Calculations on a t-ZrO2 (101) slab in vacuum (P42/nmc, 6 cation layers) (indexed on a 3.6 × 3.6 × 5.2 Å cell, with 2 H2O taken up on each face, doped with 1 Al for Zr and 1 interstitial H per 45 Å² cell, dopants in the second cation layer) with one-shot HSE06 on r2SCAN+rVV10 orbitals and geometries (remark: not checked against measurements) yield a dissolution energy of aluminium from α-alumina and H2O, with monoclinic ZrO2 as by-product of 0.613 eV per Al.